Simulation summary

compound	symmetry	functional	remark	RPBE ΔΔE_ads (H − CH3) [eV]
Ni2LaGeSb	P4/nmm, #129	RPBE	−0.80 eV on another face	-1.23